[LAK on r2SCAN geometries] amorphous In-Ga-Zn-O (In:Ga:Zn = 1:1:4), O atom (bonded to 1 In and 3 Zn; 3.10 Å from the defect) at an O vacancy holding two H (charge 0; as two H on metals; the missing O was bonded to 4 Zn; nearest metals Zn at 1.9 Å, Zn at 2.0 Å, Zn at 2.1 Å, Zn at 2.1 Å and Zn at 3.7 Å) (remark: such values missed their lab check; a learned potential made the glass; includes a lasting rearrangement of the glass): ¹⁷O quadrupole coupling constant (C_Q) = -2.43 MHz
[a collision-limit estimate on CCSD(T)//PBE0-D3(BJ)] the gas-phase reaction BMe2I → BMeI + Me (remark: not checked against measurements): upper limit of log10 k∞ (k∞ in s⁻¹) at 200 °C = -28.7, upper limit of log10 k∞ (k∞ in s⁻¹) at 300 °C = -20.4, upper limit of log10 k∞ (k∞ in s⁻¹) at 400 °C = -14.6
[r2SCAN+rVV10//rev-vdW-DF2] the reaction CH3C(C)CCH3* + O* → CH3C(C)CCH2* + OH* on Ru(0001) (remark: not checked against measurements): ΔE_rxn (species adsorbed separately) = 0.46 eV
[ωB97M-V//ωB97X-D3(BJ)] gas-phase dissociative ionization e⁻ + TaCl4(OPh) → TaCl3(OPh) + Cl⁺ + 2 e⁻ (remark: not checked against measurements): thermochemical threshold at 0 K = 16.79 eV
[rev-vdW-DF2 on r2SCAN+rVV10 geometries] pristine freestanding hexagonal SiO₂ bilayer with one CH₄ molecule on it (remark: r2SCAN+rVV10 missed its lab check on the few such cases measured; partly strain, at r2SCAN+rVV10's lattice constant): saddle-point energy for passage through the sheet, referenced to the gas phase = 1.91 eV, translocation barrier measured from the physisorption minimum = 2.02 eV, energy needed to climb from the intrapore minimum to the highest point on the way through = 1.47 eV
[ωB97X-D3(BJ)] gas-phase reaction TiBr₄ + HI → TiBr₃I + HBr: Ti-I distance (new bond, first product) = 2.49 Å, Mayer bond order of the new Ti-I bond in the first product = 1.33, Ti Hirshfeld charge (first product) = 0.27 e, r(H–Br) for the bond formed in the second product = 1.42 Å, Mayer bond order between the newly bonded H and Br atoms in the second product = 0.99
[a collision-limit estimate on ωB97M-V//PBE0-D3(BJ)] gas-phase reaction MoI2 → MoI + I (remark: not checked against measurements): upper limit of log10 k∞ (k∞ in s⁻¹) at 200 °C = -10.5, upper limit of log10 k∞ (k∞ in s⁻¹) at 300 °C = -6.0, upper limit of log10 k∞ (k∞ in s⁻¹) at 400 °C = -2.8
[ωB97M-V/C-PCM//B3LYP-D4] Ge–Si bond cleavage in Ge(SiH₃)(OH)₂-SiH₃ (a cluster model of SiGe) by aqueous F⁻ in the presence of NH₄⁺, reactants plus 3 explicit H2O, preformed etchant complex conc. 1 M, associative mechanism (remark: this method missed its lab check): Gibbs free energy of the reactant complex relative to the separated reactants at 25 °C = 12.3 kJ mol⁻¹, activation free energy from the separated reactants to the first transition state (Ge–F bond formation) at 25 °C = 36.1 kJ mol⁻¹, ΔG of the first intermediate (adduct) vs. separated reactants at 25 °C = 20.0 kJ mol⁻¹, G(TS2) − G(separated reactants) for the Ge–Si bond-breaking step at 25 °C = 119.4 kJ mol⁻¹, relative Gibbs energy ΔG of INT2 (bond cleaved, incoming group bound to the central atom, 25 °C, separated reactants as zero) = 118.1 kJ mol⁻¹, relative free energy of TS3 (2 H transfers, 25 °C, isolated reactants = 0) = 129.7 kJ mol⁻¹
[r²SCAN] nickeline (nickel arsenide) (remark: not checked against measurements; the lattice has imaginary phonons at 295 K in one or more functionals): Sharvin conductance per unit area through the (0001) plane = 0.994 ×10¹⁵ S/m², Sharvin conductance per unit area through the (101̄0) plane = 0.856 ×10¹⁵ S/m², Sharvin conductance per unit area through the (112̄0) plane = 0.883 ×10¹⁵ S/m², Sharvin conductance per unit area through the (101̄1) plane = 0.877 ×10¹⁵ S/m², average Sharvin conductance per unit area over all plane orientations = 0.883 ×10¹⁵ S/m²
[r2SCAN+rVV10//rev-vdW-DF2] HCl adsorbed on Ni(111) (remark: the same calculation in rev-vdW-DF2 missed its lab check on binding energies): adsorption free energy in the harmonic approximation at 200 °C and 10 Pa = 0.59 eV, adsorption free energy in the harmonic approximation at 300 °C and 10 Pa = 0.77 eV, adsorption free energy in the harmonic approximation at 400 °C and 10 Pa = 0.94 eV
[HSE06 on r2SCAN+rVV10 geometries] Pbcn-phase HfO₂ with Ce substituting 12.5% of the cations, fully relaxed, single Hf₂₈Ce₄O₆₄ SQS (remark: not checked against measurements): highest occupied state relative to that of the ferroelectric Pca2_1 phase (anion alignment) = -0.31 eV, CBM position referenced to the CBM of the polar Pca21 phase, using anion alignment = -0.19 eV
[scalar-relativistic r2SCAN] an isolated pair of neutral Li and Lu atoms, lowest electronic state found: energy of the next electron configuration found above the lowest at 0.4 Å separation = 0.28 eV, energy of the next electron configuration found above the lowest at 0.45 Å separation = 0.77 eV, energy of the next electron configuration found above the lowest at 2 Å separation = 0.99 eV, energy of the next electron configuration found above the lowest at 2.2 Å separation = 0.67 eV, energy of the next electron configuration found above the lowest at 2.4 Å separation = 0.34 eV
[r2SCAN+SOC + Boltzmann transport with a constant relaxation time] hexagonal GaSnSr (P6₃/mmc, #194), r²SCAN geometry (remark: the same calculation in r2SCAN missed its lab check on Hall coefficients for a constant mean free path; so anisotropic that a polycrystal's value can lie far from the mean): ordinary R_H at 295 K (H ∥ a, low-field limit, negative if electron-like) = -8.00 ×10⁻¹⁰ m³/C, ordinary weak-field Hall coefficient at 295 K with the field along the c axis (negative for electron-like carriers) = 1.92 ×10⁻¹⁰ m³/C, orientationally averaged weak-field ordinary Hall coefficient at 295 K = -4.69 ×10⁻¹⁰ m³/C
[HSE06 on r2SCAN geometries] amorphous In-Ga-Zn-O (In:Ga:Zn = 1:3:6), Ga atom (bonded to 5 O; 3.16 Å from the defect) at interstitial H (charge -1; as a hydroxyl; nearest metals Ga at 2.4 Å, Zn at 2.5 Å, Zn at 2.6 Å, Zn at 2.7 Å and Ga at 2.9 Å) (remark: such values missed their lab check; a learned potential made the glass; metals trap two of the electrons, and in HSE06 such forms are almost never as stable as charge +1; includes a lasting rearrangement of the glass): C_Q(⁷¹Ga) = 17.6 MHz
[r2SCAN with semicore states] amorphous In-Ga-Zn-O (In:Ga:Zn = 2:1:2), O atom (bonded to 1 Ga and 2 Zn at 1.78 to 1.96 Å), sample 2, generated by quenching, no defect introduced (remark: such values missed their lab check; a learned potential made the glass): ¹⁷O quadrupole coupling constant (C_Q) = 5.28 MHz
[HSE06] wurtzite GaN (P63mc), Ga on N's site, in its lowest form at each charge (remark: not checked against measurements): ΔE_f (q = -1, E_F = E_VBM) at a hydrostatic volume change ΔV/V_0 = -1.5% = 376 meV, ΔE_f (q = -1, E_F = E_VBM) at a hydrostatic volume change ΔV/V_0 = +1.5% = -371 meV, E_form(ε_biax = -2%) − E_form(ε_biax = 0), (001) plane, q = -1, E_F = E_V = 553 meV, E_form(ε_biax = +2%) − E_form(ε_biax = 0), (001) plane, q = -1, E_F = E_V = -825 meV, ΔE_form (+1% strain, uniaxial stress ∥ [100], q = -1, E_F at VBM, most stable orientation) = -186 meV
[r²SCAN] a-In-Zn-O (cation ratio In:Zn = 1:3), O atom (bonded to 1 In and 3 Zn; 2.66 Å from the defect) at an O vacancy holding two H (charge 0; as two H on metals; the missing O was bonded to 3 In and 1 Zn; nearest metals In at 2.1 Å, Zn at 2.1 Å, In at 2.2 Å, In at 2.6 Å and Zn at 2.9 Å) (remark: not checked against measurements; a learned potential made the glass; with the core hole its sign may differ): O 1s binding energy shift in the initial-state approximation, relative to the O mean in the pristine film = -0.25 eV, initial-state O 1s core-level shift (CLS) from the same atom's binding energy in the pristine structure = 0.11 eV
[r2SCAN-D4//ωB97X-D3(BJ)] gas-phase dissociation Ga(C5Me5) → Ga + C5Me5 (remark: not checked against measurements): BDE at 0 K = 3.28 eV
[r²SCAN] amorphous In-Ga oxide (In:Ga = 1:1), O atom (bonded to 1 In and 2 Ga at 1.81 to 2.34 Å), defect-free, quenched sample 4 (remark: such values missed their lab check; a learned potential made the glass): ¹⁷O quadrupole coupling constant (C_Q) = 5.70 MHz, EFG tensor asymmetry = 0.22
[r2SCAN + a Boltzmann size-effect model] orthorhombic Ni₄SiY (Cmmm, #65), (111) top surface, in-plane current perpendicular to [11̄0], single crystal, fully diffuse surfaces, setting with a < b (remark: not checked against measurements; its bulk resistivity comes from a calculation that missed its lab check): thin-film resistivity at 295 K and 5 nm thickness = 29.3 μΩ-cm, thin-film resistivity at 295 K and 10 nm thickness = 22.6 μΩ-cm, thin-film resistivity at 295 K and 20 nm thickness = 19.2 μΩ-cm
[rev-vdW-DF2//r2SCAN+rVV10] AlMe2Cl adsorbed on bare bixbyite Y2O3(111), 0.52 intact molecules per nm² (remark: not checked against measurements; partly dissociated, with a bond stretched by over 18%): E_ad with ½ E([AlMe2Cl]2) as the gas-phase reference = -2.60 eV
[a collision-limit estimate on ωB97M-V//PBE0-D3(BJ)] gas-phase reaction CHF3 → CHF2 + F (remark: not checked against measurements): upper limit of log10 k∞ (k∞ in s⁻¹) at 200 °C = -40.4, upper limit of log10 k∞ (k∞ in s⁻¹) at 300 °C = -30.1, upper limit of log10 k∞ (k∞ in s⁻¹) at 400 °C = -23.0
[r2SCAN + a Boltzmann size-effect model] D03 AlCu₃, (111) single crystal, in-plane transport perpendicular to [101̄], fully diffuse surface scattering (p = 0) (remark: not checked against measurements; its bulk resistivity comes from a calculation that missed its lab check; the phonons aren't converged; the lattice has imaginary phonons at 295 K in one or more functionals): resistivity of a 5 nm wide square wire at 295 K = 17.8 μΩ-cm, resistivity of a 10 nm wide square wire at 295 K = 11.0 μΩ-cm, resistivity of a 20 nm wide square wire at 295 K = 7.57 μΩ-cm
[HSE06-D3//r2SCAN+rVV10] GaEt3 adsorbed on Si(100)-(2×1), with one Cl on each dimer atom, coverage 0.85 per nm², reacted: split into GaC4H10Cl (with Cl from the surface, unbound) and C2H5 (on Si), 1 Ga-C bond opened (remark: not checked against measurements; other products may be lower): reactive adsorption energy E_ads vs. gas-phase adsorbate (more negative = stronger binding) = -1.43 eV